First-principles data

SiO2-on-Si3N4 structure, N atom (bonded to 3 Si at 1.73 to 1.85 Å; 2.6 Å from the defect's centre; 1.1 Å into the amorphous Si3N4 from the interface) at an O vacancy (charge 0; 0.4 Å into the amorphous SiO2 from the interface) in a stack by PBEsol ΔSCF on HSE06 geometries (remark: atoms' shifts narrowly missed their lab check; one small model of the interface) → core-level N 1s binding-energy shift (relative to the mean line inside the amorphous Si3N4 without the defect) 0.55 eV, initial-state part of the N 1s shift (relative to the mean line inside the amorphous Si3N4 without the defect) 0.60 eV, final-state (screening) part of the N 1s shift (relative to the mean line inside the amorphous Si3N4 without the defect) -0.05 eV
AlN(0001) surface with three F atoms per four surface Al atoms, N atom (bonded to 2 C, and to Al of the surface) of intact adsorbed pyridine, areal coverage of 1.00 per square nanometer by r2SCAN ΔSCF on r2SCAN+rVV10 geometries (remark: not checked against measurements; the slab has an unscreened polarization field; a bond of the surface opens) → core-level N 1s binding-energy shift (relative to N bonded to 2 C in gaseous pyridine) 1.29 eV, initial-state part of the N 1s shift (relative to N bonded to 2 C in gaseous pyridine) 2.70 eV, final-state (screening) part of the N 1s shift (relative to N bonded to 2 C in gaseous pyridine) -1.41 eV
silanol-terminated SiO2 (α-cristobalite, (101) face) with 4.9 single ≡Si–OH sites per nm², N atom (in C6H20N4Ta; bonded to 2 H and Ta; accepting an H bond from O) of the adsorbed product of the step O-Ta(NMe2)4* + NH3 → O-Ta(NH2)(NMe2)3* + HNMe2 (earlier: Ta(NMe2)5 binds at O-H and loses NMe2 as HNMe2), areal coverage of 0.61 per square nanometer by r2SCAN ΔSCF on r2SCAN+rVV10 geometries (remark: not checked against measurements; the product may have lower forms) → core-level N 1s binding-energy shift (relative to N bonded to 3 H in gaseous NH3) -2.03 eV, initial-state part of the N 1s shift (relative to N bonded to 3 H in gaseous NH3) 0.58 eV, final-state (screening) part of the N 1s shift (relative to N bonded to 3 H in gaseous NH3) -2.61 eV
wurtzite gallium nitride (space group P63mc), substitutional Sc impurity at the Ga site complexed with a substitutional Be impurity at the Ga site, charge -1, atom: N with 1 Be at 1.79 Å, 2 Ga at 1.92 Å and 1 Sc at 2.04 Å, 1.8 Å from the defect by HSE06 ΔSCF on r2SCAN geometries (remark: such values missed their lab check) → core-level N 1s binding-energy shift (relative to the perfect crystal) -1.30 eV
hydroxylated monoclinic HfO2 (-111) facet with 2.3 terminal OH and 2.3 μ-OH groups per nm², N atom (in C12H30N4W; bonded to 2 C and W, and to Hf of the surface; N-C 1.47 to 1.48 Å, N-W 2.17 Å, N-surface Hf 2.47 Å) of reacted W(NtBu)2(NMe2)2 (turned into C12H31N4OW (with OH from the slab, on Hf and O)), areal coverage of 0.57 per square nanometer by HSE06 ΔSCF on r2SCAN+rVV10 geometries (remark: not checked against measurements; other products may be lower) → core-level N 1s binding-energy shift (relative to N bonded to 2 C and W in gaseous W(NtBu)2(NMe2)2) -0.32 eV
Si3N4 on the polar planes of Al0.25Ga0.75N, N atom (bonded to 2 H at 1.03 to 1.04 Å, 1 Si at 1.79 Å and 1 Ga at 1.99 Å; bonded to the added H; 1.2 Å into the amorphous Si3N4 from the interface at the metal face (0001) of Al0.25Ga0.75N) at interstitial H (charge +1; 1.8 Å into the amorphous Si3N4 from the interface at the metal face (0001) of Al0.25Ga0.75N) in a stack by r2SCAN ΔSCF on HSE06 geometries (remark: atoms' shifts narrowly missed their lab check; one small model of the interface; includes a wider rearrangement of the stack; a bond of the stack has broken; includes this model's interface dipole; not converged with the cell's size) → core-level N 1s binding-energy shift (relative to the mean line inside the Al0.25Ga0.75N without the defect) 1.74 eV
β-Si3N4(0001) with 6.0 NH2 and 6.0 NH per nm², N atom (in Cl5H5HfN3Si2; bonded to 2 H and Hf; accepting an H bond from N) of the adsorbed product of the step Hf-N-H* + Si2Cl6 → Hf-N-Si(SiCl3)Cl2* + HCl (earlier: HfCl4 binds at N-H and loses Cl as HCl, then NH3 replaces the grafted group's Cl with NH2, releasing HCl (three times); SiCl3 = trichlorosilyl), coverage 0.67 per nm² by r2SCAN ΔSCF on r2SCAN+rVV10 geometries (remark: not checked against measurements; the product may have lower forms) → core-level N 1s binding-energy shift (relative to N bonded to 3 H in gaseous NH3) -4.26 eV, initial-state part of the N 1s shift (relative to N bonded to 3 H in gaseous NH3) -1.53 eV, final-state (screening) part of the N 1s shift (relative to N bonded to 3 H in gaseous NH3) -2.73 eV